{"compound": "Ba₂LaBiO₆(111̄) slab", "space_group": "C2/m, #12", "system": "terminated by O over 2 Ba and, on the other side, terminated by O over LaBiO₂", "method": "DFT-r2SCAN", "mean surface energy [J/m²]": 0.88, "filled surface states above valence top [eV]": 0.36, "empty surface states below conduction bottom [eV]": 0.94, "mean tensile surface stress averaged over directions [N/m]": 0.7}
{"compound": "Nb₆Zn₇(101̄1) slab", "space_group": "R3̄m, #166", "system": "terminated by Nb over Zn and, on the other side, terminated by Nb over 2 Zn", "method": "DFT-r2SCAN", "mean surface energy [J/m²]": 2.19, "mean tensile surface stress averaged over directions [N/m]": 1.8}
{"compound": "Lu₃SnC(100) slab", "space_group": "Pm3̄m, #221", "system": "terminated by LuSn over Lu₂C and, on the other side, terminated by Lu₂C over LuSn", "method": "DFT-r2SCAN", "mean surface energy [J/m²]": 1.17, "mean tensile surface stress averaged over directions [N/m]": 1.8}
{"compound": "Ba₂TaMoO₆(100) slab", "space_group": "Fm3̄m, #225", "system": "terminated by TaMoO₄ over Ba₂O₂ and, on the other side, terminated by Ba₂O₂ over TaMoO₄", "method": "r²SCAN+U", "mean surface energy [J/m²]": 1.30, "filled surface states above valence top [eV]": 0.32, "mean tensile surface stress averaged over directions [N/m]": 1.9}
{"compound": "CaLaCuAl7", "space_group": "P4mm", "system": "(100) surface, ending in CaAl4 over LaCuAl3 and, on the other side, ending in LaCuAl3 over CaAl4", "method": "DFT-r2SCAN", "mean surface energy [J/m²]": 1.08, "mean tensile surface stress averaged over directions [N/m]": 1.6}
{"compound": "GdFe₄B(0001) slab", "space_group": "P6/mmm, #191", "system": "terminated by GdFe₂ over 3 Fe and, on the other side, terminated by 3 Fe over GdB₂", "method": "DFT-r2SCAN", "mean surface energy [J/m²]": 2.33, "mean tensile surface stress averaged over directions [N/m]": 0.4}
{"compound": "Mg₄MnTe₄Se(110) slab", "space_group": "I4̄, #82", "system": "terminated by a half-occupied layer of Te over Mn and, on the other side, terminated by a half-occupied layer of Te over Mg", "method": "r²SCAN+rVV10", "mean surface energy [J/m²]": 0.67, "filled surface states above valence top [eV]": 0.53, "empty surface states below conduction bottom [eV]": 0.23, "mean tensile surface stress averaged over directions [N/m]": 0.6}
{"compound": "SrAu6In4", "space_group": "P-6", "system": "(10-10) surface, ending in Au over Au and In and, on the other side, ending in Au over In, In, Au, Au and Sr", "method": "DFT-r2SCAN", "mean surface energy [J/m²]": 0.65, "mean tensile surface stress averaged over directions [N/m]": 0.2}
{"compound": "Y₃Mg₃AgAu₂(101̄0) slab", "space_group": "P6̄2m, #189", "system": "terminated by Au over Y and, on the other side, terminated by Mg over YMgAg", "method": "DFT-r2SCAN", "mean surface energy [J/m²]": 1.17, "mean tensile surface stress averaged over directions [N/m]": 0.4}
{"compound": "NiGaCr₄Se₈(111) slab", "space_group": "F4̄3m, #216", "system": "terminated by a half-occupied layer of Cr over Ga and, on the other side, terminated by a half-occupied layer of Cr over Ni", "method": "DFT-r2SCAN", "mean surface energy [J/m²]": 0.69, "mean tensile surface stress averaged over directions [N/m]": -0.1}
{"compound": "CaCuP", "space_group": "P63/mmc", "system": "(10-11) surface, ending in Ca over Cu and, on the other side, ending in Cu over P", "method": "DFT-r2SCAN", "mean surface energy [J/m²]": 1.27, "mean tensile surface stress averaged over directions [N/m]": 0.2}
{"compound": "Fe₆AlSi(001) slab", "space_group": "P4/mmm, #123", "system": "terminated by 2 Fe over FeSi and, on the other side, terminated by FeAl over 2 Fe", "method": "DFT-r2SCAN", "mean surface energy [J/m²]": 2.34, "mean tensile surface stress averaged over directions [N/m]": 2.1}